formula & space group & system & functional & remark & result \\
\hline
3R-CuAlO$_{2}$ & - & point defect $\mathrm{H_{i}}$, at the allowed chemical potentials that minimize its formation energy & r2SCAN with HSE06 band edges & - & formation energy with the Fermi level at midgap 1.84 eV \\
NH4MgPO4·6H2O & Pmn21 & Li on Mg's site & r2SCAN+rVV10 with HSE06 band edges & further charges may be stable & zero-phonon line for electron capture in charge state 0 4.43 eV; d$_{FC}$ (electron capture, initial charge state 0) 2.42 eV; mean energy of the phonons coupled to electron capture by a center of charge 0 151 meV; lower-bound Huang-Rhys factor for capture of an electron by the defect with charge 0 16.0; classical barrier for nonradiative electron capture in the 0 charge state 0.41 eV; emission peak energy for radiative electron capture in charge state 0 2.00 eV \\
InSiTe3 & P-31m & (10-13) surface, ending in Te over Te, SiTe, In, Te and Te, from the bulk band edges & r2SCAN+rVV10 & - & ionization energy 5.37 eV \\
Rb$_{2}$B$_{12}$H$_{12}$ (110) & Fm-3 & outermost layer H (out of B$_{2}$H$_{3}$), subsurface 2 H, B, B$_{2}$H$_{2}$ (out of B$_{2}$H$_{3}$) and B$_{2}$H & r2SCAN meta-GGA & - & surface energy per unit area 0.12 J m⁻² \\
monoclinic HfO2 & P21/c & Al on Hf's site next to N on O's site & r2SCAN meta-GGA & - & complex binding energy (positive means attraction) for ($\mathrm{Al_{Hf}}$-$\mathrm{N_{O}}$)$^{3+}$ formed from $\mathrm{Al_{Hf}}^{-}$ + $\mathrm{N_{O}}^{4+}$ 3.02 eV; complex binding energy (positive means attraction) for ($\mathrm{Al_{Hf}}$-$\mathrm{N_{O}}$)$^{2-}$ formed from $\mathrm{Al_{Hf}}^{-}$ + $\mathrm{N_{O}}^{-}$ -0.33 eV \\
InGaZnO$_{4}$ & P2/m & $\mathrm{F_{i}}$-$\mathrm{Li_{Zn}}$, chemically ordered alloy & HSE06 hybrid DFT & Li_Zn–F_i can rearrange into a lower defect; F_i can rearrange into a lower defect & complex binding energy (positive means attraction) for Fermi level in the middle of the gap -0.29 eV; complex binding energy (positive means attraction) for Fermi level at the conduction band minimum -0.30 eV \\
4H-SiC & P63mc & As on Si's site next to interstitial N & HSE06 hybrid DFT & N_i can rearrange into a lower defect & complex binding energy (positive means attraction) for ($\mathrm{As_{Si}}$-$\mathrm{N_{i}}$)$^{2+}$ formed from $\mathrm{As_{Si}}^{+}$ + $\mathrm{N_{i}}^{+}$ -0.59 eV; complex binding energy (positive means attraction) for ($\mathrm{As_{Si}}$-$\mathrm{N_{i}}$)$^{+}$ formed from $\mathrm{As_{Si}}^{+}$ + $\mathrm{N_{i}}^{0}$ 0.12 eV; complex binding energy (positive means attraction) for ($\mathrm{As_{Si}}$-$\mathrm{N_{i}}$)$^{0}$ formed from $\mathrm{As_{Si}}^{+}$ + $\mathrm{N_{i}}^{-}$ 0.52 eV \\
ZnS & - & Mo migration by the interstitial mechanism, zinc-blende, charge +3, unpaired electrons: 3 & HSE06 hybrid DFT & this method missed its lab check & migration barrier in all three dimensions 1.40 eV \\
MgSiAsP & Cc & As vacancy & r2SCAN with HSE06 band edges & - & zero-phonon line for electron capture in charge state +1 1.00 eV; d$_{FC}$ (electron capture, initial charge state +1) 0.30 eV; mean energy of the phonons coupled to electron capture by a center of charge +1 30 meV; lower-bound Huang-Rhys factor for capture of an electron by the defect with charge +1 9.8; classical barrier for nonradiative electron capture in the +1 charge state 0.42 eV; emission peak energy for radiative electron capture in charge state +1 0.70 eV \\
CaAcAgTe$_{3}$ & P2$_{1}$/m & point defect $\mathrm{V_{Ac}}$, at the allowed chemical potentials that minimize its formation energy & r2SCAN+rVV10 with HSE06 band edges & further charges may be stable & ΔE$_{f}$(q = +1) with the Fermi energy at the VBM 2.54 eV; ΔE$_{f}$(q = 0) with the Fermi energy at the VBM 3.30 eV; ΔE$_{f}$(q = -1) with the Fermi energy at the VBM 3.48 eV; ΔE$_{f}$(q = -3) with the Fermi energy at the VBM 4.15 eV \\
ZnAl$_{2}$GeN$_{4}$ & I-42m & point defect $\mathrm{Sb_{Ge}}$, Δμ from equilibrium with the host's decomposition products & r2SCAN with HSE06 band edges & - & ΔE$_{f}$(q = +1) with the Fermi energy at the VBM 0.14 eV \\
NaLaGa4S8 & Fddd & La on Ga's site, site 32h at 0.09 0.3 0.25, in the growth that favours it most & r2SCAN with HSE06 band edges & - & ΔE$_{f}$(q = +2) with the Fermi energy at the VBM 0.78 eV; ΔE$_{f}$(q = +1) with the Fermi energy at the VBM 0.68 eV; ΔE$_{f}$(q = 0) with the Fermi energy at the VBM 1.75 eV \\